{"formula": "isolated Si atom on suspended monolayer h-BN with one N monovacancy", "case": "at the top of the barrier to passing through, sides of the relaxed defect inequivalent, one called upper", "xc": "r2SCAN+rVV10", "maximum guest harmonic frequency in the rigid-sheet approximation [1/cm]": 696, "frozen-sheet ν̃_harm of the 2nd highest guest mode [1/cm]": 695, "harmonic wavenumber of the guest with the sheet held still (3rd highest mode, negative if imaginary) [cm-1]": -104}
{"formula": "one H2 molecule on unsupported monolayer h-BN containing a four-vacancy cluster (one N site and its three first neighbors) with substitutional O at its 6 edge sites", "case": "saddle-point configuration for penetration", "xc": "r2SCAN+rVV10", "maximum guest harmonic frequency in the rigid-sheet approximation [1/cm]": 4540, "frozen-sheet ν̃_harm of the 2nd highest guest mode [1/cm]": 589, "guest harmonic frequency ω (mode 3 in descending order, sheet held stationary) [1/cm]": 578, "4th highest harmonic vibrational frequency of the guest with the sheet fixed [1/cm]": 292, "harmonic wavenumber of the guest with the sheet held still (5th highest mode, negative if imaginary) [cm-1]": -141, "imaginary frequency along the path in the rigid-sheet approximation [1/cm]": 297}
{"formula": "one Ne atom on free-standing graphene with a six-atom hole (one ring)", "case": "saddle-point configuration for penetration", "xc": "r2SCAN+rVV10", "maximum guest harmonic frequency in the rigid-sheet approximation [1/cm]": 124}
{"formula": "one S atom on free-standing monolayer h-BN with a single N vacancy", "case": "the relaxed defect's two sides differ, and one is called the upper, at the transition state for passing through", "xc": "r2SCAN+rVV10", "maximum guest harmonic frequency in the rigid-sheet approximation [1/cm]": 650, "frozen-sheet ν̃_harm of the 2nd highest guest mode [1/cm]": 622, "harmonic wavenumber of the guest with the sheet held still (3rd highest mode, negative if imaginary) [cm-1]": -167}
{"formula": "isolated Br atom on suspended monolayer h-BN with one B monovacancy", "case": "saddle-point configuration for penetration", "xc": "r2SCAN+rVV10", "remark": "within the noise", "guest harmonic frequency ω (mode 3 in descending order, sheet held stationary) [1/cm]": 2}
{"formula": "one He atom on free-standing graphene with a divacancy", "case": "saddle-point configuration for penetration", "xc": "r2SCAN+rVV10", "maximum guest harmonic frequency in the rigid-sheet approximation [1/cm]": 1322, "frozen-sheet ν̃_harm of the 2nd highest guest mode [1/cm]": 575, "imaginary frequency along the path in the rigid-sheet approximation [1/cm]": 614}
{"formula": "single H atom on a pristine freestanding h-BN monolayer", "case": "saddle-point configuration for penetration", "xc": "r2SCAN+rVV10", "remark": "bonds of the sheet break open", "maximum guest harmonic frequency in the rigid-sheet approximation [1/cm]": 3057, "frozen-sheet ν̃_harm of the 2nd highest guest mode [1/cm]": 1018, "harmonic wavenumber of the guest with the sheet held still (3rd highest mode, negative if imaginary) [cm-1]": -549}
{"formula": "single Cl atom on a pristine freestanding h-BN monolayer", "case": "saddle-point configuration for penetration", "xc": "r2SCAN+rVV10", "remark": "bonds of the sheet break open; within the noise", "harmonic wavenumber of the guest with the sheet held still (3rd highest mode, negative if imaginary) [cm-1]": -83}
{"formula": "one Ar atom on free-standing graphene with a divacancy whose 4 rim atoms are replaced by N", "case": "saddle-point configuration for penetration", "xc": "r2SCAN+rVV10", "maximum guest harmonic frequency in the rigid-sheet approximation [1/cm]": 410, "frozen-sheet ν̃_harm of the 2nd highest guest mode [1/cm]": 281, "imaginary frequency along the path in the rigid-sheet approximation [1/cm]": 162}
{"formula": "single Ne atom on a pristine freestanding h-BN monolayer", "case": "saddle-point configuration for penetration", "xc": "r2SCAN+rVV10", "remark": "bonds of the sheet break open", "maximum guest harmonic frequency in the rigid-sheet approximation [1/cm]": 674, "frozen-sheet ν̃_harm of the 2nd highest guest mode [1/cm]": 340, "imaginary frequency along the path in the rigid-sheet approximation [1/cm]": 255}
{"formula": "one Ar atom on free-standing monolayer h-BN with a single B vacancy", "case": "at the transition state for passing through", "xc": "r2SCAN+rVV10", "maximum guest harmonic frequency in the rigid-sheet approximation [1/cm]": 348, "frozen-sheet ν̃_harm of the 2nd highest guest mode [1/cm]": 296, "imaginary frequency along the path in the rigid-sheet approximation [1/cm]": 149}
{"formula": "one Cl atom on free-standing graphene with a six-atom hole (one ring) whose 6 rim atoms each carry one H", "case": "saddle-point configuration for penetration", "xc": "r2SCAN+rVV10", "maximum guest harmonic frequency in the rigid-sheet approximation [1/cm]": 299, "frozen-sheet ν̃_harm of the 2nd highest guest mode [1/cm]": 269, "harmonic wavenumber of the guest with the sheet held still (3rd highest mode, negative if imaginary) [cm-1]": -144}